| compound | symmetry | functional | total magnetic moment per atom [Bohr magnetons per atom] |
|---|---|---|---|
| hexagonal TaAlB4 | #191 | DFT-r2SCAN | 0.0 |
| hexagonal Zn7O6S | #173 | DFT-r2SCAN | 0.0 |
| PtHfS4 | P-3m1 | r2SCAN+rVV10 | 0.0 |
| orthorhombic RhTe2 (rhodium ditelluride) | #62 | DFT-PBEsol | 0.0 |
| Cs2WO2Cl4 | Imm2 | DFT-r2SCAN | 0.0 |
| tetragonal CuHg2InS4 | #121 | DFT-HSE06 | 0.0 |
| rhombohedral ZnBeSiO4 | #146 | DFT-r2SCAN | 0.0 |
| Ba2Ni2Cu | R-3m | DFT-r2SCAN | 0.0 |